Computed values

r2SCAN molecular dynamics predicts that the recoil ejection of H from the surface of clean Si(100)-p(2×2) buckled-dimer surface after addition of 3.4 HCl per nm² (kick along the outward normal to the H atom, which has 1 H-Si bond to the surface and lies 0.52 Å below the highest atom, 1.18 nm² cell at 0 K) (remark: this method missed its lab check on differences between elements' cohesive energies) has a threshold recoil energy of 3.62 eV and a ratio of the threshold recoil energy to the frozen-atom removal energy of 1.03.

r2SCAN molecular dynamics gives the recoil ejection of Ru from the surface of O/Ru(0001) at a coverage of 1.3 atoms/nm² (kick along the outward normal to the Ru atom, which has 9 Ru-Ru and 1 Ru-O bonds to the surface and lies 1.09 Å below the highest atom, 0.76 nm² cell at 0 K) (remark: this method missed its lab check on differences between elements' cohesive energies; it probably has to squeeze past another atom) a threshold recoil energy of 9.01 eV and a ratio of the threshold recoil energy to the frozen-atom removal energy of 1.08.

r2SCAN molecular dynamics gives the recoil ejection of Hf from the surface of initially bare monoclinic HfO2(-111), then modified (O replaced by 2 Cl: 3.1 per nm²) (kick along the outward normal to the Hf atom, which has 4 Hf-O and 2 Hf-Cl bonds to the surface and lies 2.33 Å below the highest atom, 1.31 nm² cell at 0 K) (remark: not checked against measurements; may be off, as the trajectory didn't conserve energy well; it probably has to squeeze past another atom) a threshold recoil energy (at which the Hf leaves as HfCl2O) of 21.6 eV.

r2SCAN molecular dynamics gives the recoil ejection of AlCl2 from the surface of Cl/Al(111) at a coverage of 7.3 atoms/nm² (kick along the outward normal to the group AlCl2 as a whole, which has 2 Al-Cl bonds to the surface and whose Al lies 2.07 Å below the highest atom, 0.83 nm² cell at 0 K) (remark: this method missed its lab check on differences between elements' cohesive energies; the fragment may still share charge with the slab where its flight was stopped; the threshold for a recoil of one of its atoms alone could be quite different) a threshold recoil energy (at which the Al leaves as AlCl4) of 6.60 eV.

r2SCAN molecular dynamics predicts that the recoil ejection of TiO from the surface of initially bare TiN(100), then modified (N replaced by 2 O: 11.2 per nm²) (kick along the outward normal to the group TiO as a whole with ligands that it shared with its neighbours, which has 4 Ti-O and 2 O-Ti bonds to the surface and whose Ti lies 0.44 Å below the highest atom, 0.71 nm² cell at 0 K) (remark: not checked against measurements; the threshold for a recoil of one of its atoms alone could be quite different) has a threshold recoil energy of 10.8 eV and a ratio of the threshold recoil energy to the frozen-atom removal energy of 0.96.

r2SCAN molecular dynamics predicts that the recoil ejection of SO2 from the surface of monolayer of MoS2, then modified (added O: 5.7 per nm²) (kick along the outward normal to the group SO2 as a whole, which has 2 S-O and 1 S-Mo bonds to the surface and whose S lies 1.18 Å below the highest atom, 1.40 nm² cell at 0 K) (remark: not checked against measurements; may be off, as the trajectory didn't conserve energy well; the threshold for a recoil of one of its atoms alone could be quite different) has a threshold recoil energy (at which the S leaves as SMoO6) of 3.25 eV.

r2SCAN molecular dynamics predicts that the recoil ejection of GaCl from the surface of clean GaAs(110) surface after addition of 1.5 Cl/nm² (kick along the outward normal to the group GaCl as a whole, which has 3 Ga-As bonds to the surface and whose Ga lies 1.79 Å below the highest atom, 1.35 nm² cell at 0 K) (remark: not checked against measurements; the threshold for a recoil of one of its atoms alone could be quite different) has a threshold recoil energy of 4.89 eV and a ratio of the threshold recoil energy to the frozen-atom removal energy of 1.37.

r2SCAN molecular dynamics gives the recoil ejection of Br from the surface of hydroxylated α-Al2O3(0001), with 15.3 bridging OH per nm², then modified (OH replaced by Br: 0.7 per nm²) (kick along the outward normal to the Br atom, which has 1 Br-Al bond to the surface and is outermost, 1.37 nm² cell at 0 K) (remark: not checked against measurements; it probably comes clear as an ion, and the cost of making it neutral is counted) a threshold recoil energy of 5.47 eV and a ratio of the threshold recoil energy to the frozen-atom removal energy of 1.13.

r2SCAN molecular dynamics gives the recoil ejection of F from the surface of rearranged form of fluorinated β-Ga2O3(010), with terminal F and bridging F (kick along the outward normal to the F atom, which has 2 F-Ga bonds to the surface and lies 0.31 Å below the highest atom, 1.37 nm² cell at 0 K) (remark: not checked against measurements) a threshold recoil energy of 6.60 eV and a ratio of the threshold recoil energy to the frozen-atom removal energy of 1.04.

r2SCAN molecular dynamics predicts that the recoil ejection of SiCl2 from the surface of reconstructed NH2,NH-terminated amorphous Si3N4 after addition of HCl at 6.9 per nm² (kick along the outward normal to the group SiCl2 as a whole, which has 2 Si-N bonds to the surface and whose Si lies 4.09 Å below the highest atom, 1.16 nm² cell at 0 K) (remark: not checked against measurements; a weaker kick already tears the group apart; a learned potential made the glass; the threshold for a recoil of one of its atoms alone could be quite different) has a threshold recoil energy (at which the Si leaves as SiCl) of 27.6 eV.

r2SCAN molecular dynamics predicts that the recoil ejection of O from the surface of fluorinated bixbyite In2O3(111), with 3.4 bridging F per nm² (kick 25° from the outward normal at a random open azimuth to the O atom, which has 3 O-In bonds to the surface and lies 0.63 Å below the highest atom, 1.78 nm² cell at 0 K) (remark: not checked against measurements) has a threshold recoil energy of 7.51 eV and a ratio of the threshold recoil energy to the frozen-atom removal energy of 1.20.

r2SCAN molecular dynamics gives the recoil ejection of CuCl from the surface of Cl/Cu(100) at a coverage of 7.9 atoms/nm² (kick along the outward normal to the group CuCl as a whole with ligands that it shared with its neighbours, which has 8 Cu-Cu, 1 Cu-Cl and 3 Cl-Cu bonds to the surface and whose Cu lies 1.66 Å below the highest atom, 1.01 nm² cell at 0 K) (remark: this method missed its lab check on differences between elements' cohesive energies; it probably has to squeeze past another atom; the threshold for a recoil of one of its atoms alone could be quite different) a threshold recoil energy of 6.36 eV and a ratio of the threshold recoil energy to the frozen-atom removal energy of 1.40.

r2SCAN molecular dynamics gives the recoil ejection of SiO from the surface of 2×1 reconstructed Si0.5Ge0.5(100) surface, each dimer atom bearing one H, with O added at a density of 13.1 per square nanometre (kick along the outward normal to the group SiO as a whole with ligands that it shared with its neighbours, which has 3 Si-O and 1 O-Si bonds to the surface and whose Si lies 4.83 Å below the highest atom, 1.22 nm² cell at 0 K) (remark: not checked against measurements; it passes close to another atom; the threshold for a recoil of one of its atoms alone could be quite different) a threshold recoil energy of 21.8 eV and a ratio of the threshold recoil energy to the frozen-atom removal energy of 1.38.